a single As atom adsorbed on a suspended 2H-MoS2 monolayer was studied in rev-vdW-DF2 (remark: the same atoms are lower as another defect; not checked against measurements), where its neutral-state formation energy with the As chemical potential set to elemental solid As equals 2.54 eV. Within r2SCAN on HSE06 geometries, the (Mg_B–C_N) defect complex in BN (No. 216) (charge -1, spin 1/2, about C3v symmetry, nucleus: B with 4 N at 1.54 to 1.57 Å, 3.73 Å from the atom with the most spin, mean of 3 alike) is found to have a boron-11 quadrupole coupling constant (QCC) of -0.20 MHz and a local spin population from Voronoi analysis of 0.009 electrons. The reaction Si-H* + ZrI4 → Si-ZrI3* + HI (ligand exchange on a hydrogen-ended surface) on Si(100)-(2×1), with one H on each dimer atom (1.18 nm² cell) was studied in r2SCAN+rVV10 (remark: its k-points omit Γ, so the gap may be too wide), where its pre-reaction HOMO level of the slab relative to E_vac equals -5.26 eV, its E_LUMO − E_vac of the slab before reaction equals -3.56 eV and its vacuum-referenced highest occupied level of the reacted slab once any volatile product has desorbed equals -5.49 eV. An O atom (bonded to 2 Ga and 1 Zn; 3.56 Å from the defect) at interstitial H (charge -1; as a hydroxyl; nearest metals Ga at 2.4 Å, Ga at 2.6 Å, Ga at 2.8 Å, Ga at 2.9 Å and Ga at 3.1 Å) in amorphous gallium zinc oxide with an atomic Ga:Zn ratio of 2:1 was studied in HSE06 on r2SCAN geometries (remark: such values missed their lab check; a learned potential made the glass; metals trap two of the electrons), where its ¹⁷O quadrupole coupling constant (C_Q) equals 6.07 MHz. a shorted capacitor of wurtzite Al0.67Sc0.33N (0001) between Mo(110) electrodes (8 cation planes thick, ordered alloy with zigzag chains of the rarer cation, bcc Mo strained to fit the film, single domain, with In in place of all the outermost cations at its top interface) was studied in r2SCAN+rVV10 (remark: not checked against measurements; an interface reacted), where its difference in average electron barrier height of the two interfaces (polarization up minus down) equals -0.43 eV, its energy asymmetry between the polar states, E(P_up) − E(P_down) equals -0.73 J/m² and its voltage on the top electrode that equalizes the depths of the two ferroelectric wells, to first order equals 0.35 V. Within optB88-vdW//rev-vdW-DF2, CCHCHCHCC(a) → CCCHCHCC(a) + H(a) on the Ir(100) facet (remark: the same calculation in rev-vdW-DF2 missed its lab check) is found to have a forward barrier E_a,fwd, referenced to the adsorbed reactant of 0.53 eV. Ge/Ti co-substituted Hf0.5Zr0.5O2 (monoclinic, P21/c) with cation fractions of 6.25% and 6.25%, respectively (cell and ions relaxed to zero stress, single Hf14Zr14Ge2Ti2O64 SQS cell) was studied in r2SCAN+rVV10 (remark: not checked against measurements), where its total energy relative to the ferroelectric orthorhombic phase (Pca21) equals -29.9 meV per formula unit. Within ωB97M-V//r2SCAN+rVV10, the ligand transfer F* + Zn(CH3)2 → CH3* + ZnF(CH3), which hands CH3 to a top Sc atom (originally bonded to 5 F) on ScF3(100) at its fivefold site (1.62 nm² cell) (remark: not checked against measurements; the product has a lower form) is found to have an energy of the separated products relative to the separated reactants of 2.12 eV. A C atom (bonded to O and Co, and to O of the surface) of intact adsorbed dicobalt hexacarbonyl tert-butylacetylene on bare m-ZrO2(-111) surface (coverage 0.75 × 10¹⁴ cm⁻²) was studied in r2SCAN+rVV10 (remark: at best metastable, as a reacted form is lower), where its C–O bond length equals 1.27 Å, its C–Co bond length equals 1.92 Å, its adsorbate–substrate bond distance d(C–O) equals 1.32 Å and its height relative to the topmost heavy atom of the surface before adsorption equals 1.3 Å. Within hybrid DFT (HSE06), Al on Ge's site next to P on Ge's site in alpha-quartz GeO2 (P3121) (charge +1, spin 1/2, about C1 symmetry, nucleus: Ge with 4 O at 1.72 to 1.75 Å, 3.48 Å from the atom with the most spin) (remark: HSE06, which gave the structure, may spread the hole too far; the isotropic part lacks core polarization) is found to have an isotropic ⁷³Ge hyperfine constant of 1.29 MHz and an anisotropic ⁷³Ge hyperfine coupling constant b (A∥ = a + 2b) of -0.06 MHz. interstitial H near the interface of HfO2/SiO2 on Si(001) (2.8 Å into the amorphous SiO2 from interface 3, the second interface of SiO2 with HfO2, bonded to 1 O at charge +1, bonded to 1 Hf at charge -1) was studied in hybrid DFT (HSE06) (remark: one site in one model), where its net magnetic moment (spin only) in charge state -1 equals 0.00 μB, its nearest-neighbor distance of the H atom, to Hf, charge state -1 equals 1.866 Å and its net atomic charge on the H atom from IAO population analysis, charge state -1 equals -0.36 e. Ni_i in m-HfO2 (net spin moment: 0 μB for charge +2, 1 μB for charge +1) was studied in HSE06 + one-dimensional multiphonon theory (remark: a lower electronic state was found; other routes probably dominate; depends on where the coupling is taken; such values missed their lab check badly, and real capture can be far faster), where its direct nonradiative multiphonon electron capture cross section at T = 300 K, initial charge state +2 equals 1.3e-22 cm², its direct nonradiative multiphonon electron capture cross section at T = 150 K, initial charge state +2 equals 5.4e-23 cm², its direct nonradiative multiphonon electron capture cross section at T = 450 K, initial charge state +2 equals 5.3e-22 cm², its direct multiphonon electron capture coefficient at 300 K for the defect in charge state +2 equals 1.2e-15 cm³/s and its thermal activation energy of σ_n near 300 K, electron capture at q = +2 equals 0.07 eV. Within DD-PBE0, substitutional F on the O site in amorphous In-Zn-O (In:Zn = 1:1) (O site with d(O–Zn) = 1.96 Å and d(O–In) = 2.02, 2.14 Å in the defect-free cell) (remark: a learned potential made the glass; not checked against measurements; one site in one model) is found to have a Fermi level, counted upwards from the conduction band minimum, at which the ion takes two electrons and parts into a neutral O vacancy and a distant ion (charge +1) of 0.49 eV. the 3C polytype of SiC (F-43m) with sulfur substituting for 3.12% of the carbon at a dopant density of 1.5×10²¹ cm⁻³ (non-SOC calculation, ordered array of neutral impurities, host at its undoped r2SCAN lattice constants) was studied in HSE06 on r2SCAN geometries (remark: not checked against measurements), where its Fermi level relative to the conduction band minimum of the undoped host at the same electron concentration with a jellium background equals 1.010 eV. A Zn atom (bonded to 4 O; 3.27 Å from the defect) at interstitial H (charge -1; as a hydroxyl; nearest metals Zn at 2.2 Å, Zn at 2.2 Å, Zn at 2.6 Å, In at 2.7 Å and In at 2.9 Å) in amorphous indium zinc oxide with an atomic In:Zn ratio of 1:2 was studied in DFT (r2SCAN) (remark: not checked against measurements; a learned potential made the glass; it may ionize in a larger cell; metals trap two of the electrons, and in HSE06 such forms are almost never as stable as charge +1; without the cell's charged background, about 0.2 eV higher per unit of positive charge; with the core hole its sign may differ), where its initial-state contribution to the Zn 1s binding energy shift from the average over Zn atoms in the defect-free film equals -0.03 eV and its Zn 1s binding energy shift without final-state effects, relative to the same atom in the absence of the defect equals -0.04 eV. N on C's site next to interstitial N in 4H-SiC (P63mc) (in its lowest form at each charge) was studied in hybrid DFT (HSE06) (remark: not checked against measurements), where its lowest principal value of the elastic dipole tensor for q = +1, E_F = E_VBM (positive = expansive) equals 2.4 eV, its intermediate principal component of the defect elastic dipole in charge state +1, Fermi energy at the valence-band maximum, positive for a defect that expands the host equals 5.6 eV and its largest principal value of the elastic dipole tensor in charge state +1 with the Fermi level at the VBM (positive for lattice expansion) equals 27.3 eV.